Computed values

formula & symmetry & system & functional & result \\
\hline
Ca2Rh3Ga5 & Ibam & - & r2SCAN & interband part of Im ε(ω) at a photon energy of 0.5 eV 85; interband part of Im ε(ω) at a photon energy of 0.75 eV 43; interband part of Im ε(ω) at a photon energy of 1 eV 27; interband part of Im ε(ω) at a photon energy of 1.25 eV 23; interband part of Im ε(ω) at a photon energy of 1.5 eV 23; interband part of Im ε(ω) at a photon energy of 2 eV 17 \\
orthorhombic Cs2Li4BiSb & Pmm2 & 121Sb Mössbauer spectrum & r2SCAN+rVV10 & δ(Sb) relative to InSb 1.64 mm/s; quadrupole coupling eQV_zz at the Sb site -2.42 mm/s; main component V_zz of the EFG tensor at Sb 5.51 ×10²¹ V/m²; Sb-site field-gradient asymmetry parameter 0.30 \\
Cs2GeBr2Cl4 & I4/mmm & - & HSE06 & computed lowest direct bandgap 2.63 eV; bandgap calculated with spin–orbit coupling (SOC) 2.52 eV; computed min. direct gap (incl. SOC) 2.52 eV \\
tetragonal SrTi2Nb2O6 & P4/mmm & - & r2SCAN+U & unscreened plasma frequency 1.98 eV; rms Fermi velocity ⟨v_F²⟩^(1/2) 3.68 ×10⁵ m/s; resistivity–mean free path product (ρλ) 50.4 ×10⁻¹⁶ Ω m²; min. plasma freq. 0.95 eV; maximum Drude plasma frequency 2.33 eV; resistivity scaling figure of merit ρλ for the best axis 38.1 ×10⁻¹⁶ Ω m² \\
orthorhombic Ca5Ge2P6 & Pbam & - & r2SCAN & volume per atom 22.4 Å^3/atom \\
orthorhombic Sr2Pd3Sb3 & Immm & - & r2SCAN+rVV10 & interband part of Im ε(ω) at a photon energy of 0.5 eV 33; interband part of Im ε(ω) at a photon energy of 0.75 eV 25; interband part of Im ε(ω) at a photon energy of 1 eV 17; interband part of Im ε(ω) at a photon energy of 1.25 eV 15; interband part of Im ε(ω) at a photon energy of 1.5 eV 14; interband part of Im ε(ω) at a photon energy of 2 eV 11 \\
monoclinic AgAsS2 & Cc & - & r2SCAN & conduction-band effective mass 0.67 m_e \\
hexagonal Nb2Mn3Co & P63/mmc & - & r2SCAN & Nb-4d N(E_F) per eV per Nb atom 0.94; Mn-3d N(E_F) per eV per Mn atom 0.57; Co-3d N(E_F) per eV per Co atom 0.59 \\
trigonal Cs3Pb2Br9 & P-3m1 & - & HSE06 & bandgap calculated with spin–orbit coupling (SOC) 0.00 eV \\
cubic Sc6Ni13Ga4 & Im-3m & - & r2SCAN & L* (CIELAB colour) 82; CIELAB a* (+ red, − green) 2; CIE b* 4; CIELAB chroma C* 4 \\
Ag2V2O7 & C2/m & - & r2SCAN & rate of change of the band gap with pressure -28.8 meV/GPa; computed volumetric deformation potential of the energy gap 1.59 eV; computed dE_g^dir/d ln V 1.20 eV; normalized volume derivative of the magnetic moment, (V/M)(dM/dV) 0.51; bulk modulus −V(∂P/∂V) 55.1 GPa \\
rhombohedral Cs2Zn3NpF12 & R-3m & - & r2SCAN+U & unsigned on-site spin magnetic moment (Np, w/ SOC) 2.46 μ_B; total spin magnetic moment with spin-orbit coupling 2.87 μB per formula unit \\
antiperovskite Ce3AlN & Pm-3m & - & r2SCAN & interband part of Im ε(ω) at a photon energy of 0.5 eV 19; interband part of Im ε(ω) at a photon energy of 0.75 eV 40; interband part of Im ε(ω) at a photon energy of 1 eV 48; interband part of Im ε(ω) at a photon energy of 1.25 eV 45; interband part of Im ε(ω) at a photon energy of 1.5 eV 26; interband part of Im ε(ω) at a photon energy of 2 eV 17 \\
BaRhGa3 & Imma & - & r2SCAN & interband part of Im ε(ω) at a photon energy of 3 eV 13; interband part of Im ε(ω) at a photon energy of 5 eV 5.5 \\
Co2NiRh5 & I4/mmm & - & r2SCAN & absolute value of eQV_zz/h at the nickel nucleus 3.51 MHz; maximum nickel nuclear quadrupole resonance (NQR) frequency 1.75 MHz \\
orthorhombic Mg14GaBi & Amm2 & - & r2SCAN & shortest Mg–Ga bond length 3.10 Å; smallest magnesium–magnesium separation d_min 3.12 Å; shortest Mg–Bi bond length 3.15 Å \\